Computed values

formula & case & method & remark & σ of the initial-state Ga 1s CLS over atoms [eV] & most negative Ga 1s core-level binding-energy shift from the average (initial-state approximation) [eV] & highest initial-state Ga 1s core-level shift (CLS) with respect to the atoms' mean binding energy [eV] \\
\hline
a-Ga-Zn-O (cation ratio Ga:Zn = 5:1) & 60 Ga atoms, undefected host, quenched structure no. 5 & r2SCAN & not checked against measurements; a learned potential made the glass & 0.19 & -0.40 & 0.53 \\